PET-OMat-S+D3(BJ) (machine-learned potential) gives C<sub>2</sub>H<sub>16</sub>Ga<sub>9</sub>N (space group P2<sub>1</sub>, #4) a bulk modulus of 8 GPa.

r2SCAN meta-GGA predicts that Co2 Mn1 Pd1 V4 (space group I4/mmm, #139) (remark: doubtful) has a total magnetic moment per atom of 0.78 Bohr magnetons per atom.

HSE06 hybrid DFT gives Ge2 Mn6 P1 (space group P-62m, #189) (ferromagnetic order) (remark: doubtful: it includes the strain energy of another functional's geometry) an E<sub>form</sub> of 0.23 eV/atom.

PBEsol+SOC gives Ge1 Mn1 Sc1 (space group P-62m, #189) a DOS within ~0.2 eV of E<sub>F</sub> of 0.962 states/eV per atom, a largest single-site spin moment (m<sub>max</sub>) of 2.891 μB and a maximum absolute local orbital moment of 0.017 μB.

DFT (PBEsol) gives Rb1 Se4 Tl1 Y2 (space group P-6m2, #187) a m<sub>e</sub>* of 0.65 m_e.

PET-OMat-S (machine-learned potential) predicts that Li3 Nb1 O4 (space group I4/mmm, #139) has a polycrystalline shear modulus in the Voigt-Reuss-Hill approximation of 97.87 GPa, a Hill-averaged Young's modulus of 229.0 GPa, an elastic stiffness coefficient c<sub>11</sub> of 326.1 GPa, an elastic stiffness coefficient c<sub>12</sub> of 87.18 GPa, an elastic stiffness coefficient c<sub>13</sub> of 43.61 GPa and an elastic stiffness coefficient c<sub>33</sub> of 140.6 GPa.

HSE06+BSE gives SiO2 (space group P212121) (+2% biaxial strain in the (010) plane, other dimensions held) an exciton binding energy (lowest direct state) of 1.309 eV and a RI at 589 nm (incl. excitons) of 1.542. Experiment gives unstrained SiO2 (amorphous) a refractive index of 1.46 (infrared). Experiment gives unstrained SiO2 (α-quartz, P3121) an exciton binding energy of 0.6 eV (single crystal, approximate, absorption edge minus first exciton peak).

PET-OMat-S (machine-learned potential) predicts that Ca1 Ga1 La1 Pb1 (space group Amm2, #38) has a lowest zone-center optical phonon frequency (negative if imaginary) of 59.84 cm^-1.

LDA (VWN) predicts that Ge3 Se1 Te2 (space group P3m1, #156) has a calculated bandgap of 0.48 eV.

r2SCAN meta-GGA gives Ag1 Ba2 O6 Sb1 (space group I4/m, #87) (uniaxial strain ε = +2.4% along [001]) (remark: doubtful) a m<sub>e</sub>* of 2.08 m_e.

DFT (PBEsol) predicts that Cd2 N4 Nb1 W1 (space group P-6m2, #187) has a DOS within ~0.2 eV of E<sub>F</sub> of 0.349 states/eV per atom.

SevenNet-l3i5+D3(BJ) (machine-learned potential) gives Al1 O8 Sc3 Zn2 (space group R-3m, #166) an average volume per atom of 11.3 Å^3/atom.

DFT (PBEsol) predicts that Ir4Zn3In3 (space group P2/m) (on the lattice of Ir4In3Pb3) has a DOS within ~0.2 eV of E<sub>F</sub> of 0.506 states/eV per atom.

DFT (PBEsol) predicts that Co1 Fe2 Mn3 (space group P2/m, #10) (in the unit cell of Fe<sub>2</sub>CoPt<sub>3</sub>) has a DOS within ~0.2 eV of E<sub>F</sub> of 1.815 states/eV per atom, a spin polarization ratio near the Fermi energy of -8.66 % and a largest single-site spin moment (m<sub>max</sub>) of 3.215 μB.

HSE06 hybrid DFT gives Co2 Cu1 Ni1 (space group P2<sub>1</sub>/m, #11) (uniaxial strain ε = +3% along [100]) a calculated bandgap of 0.00 eV.

DFT (PBEsol) gives In2Al3AsSb4 (space group Cm) an average volume per atom of 29.9 Å^3/atom.